First-principles data

When a vacant Ge site near the interface between a SiO₂ layer and the underlying Si₀.₇₅Ge₀.₂₅(001) held at the in-plane lattice constant of Si (z = 6.1 Å into Si₀.₇₅Ge₀.₂₅, with z = 0 at interface 2, site surrounded by 1 Ge and 3 Si nearest neighbours) is calculated with HSE (remark: one site in one model; this method missed its lab check), the 29Si isotropic hyperfine interaction at the main spin-bearing atom, charge state +1 is -275.3 MHz.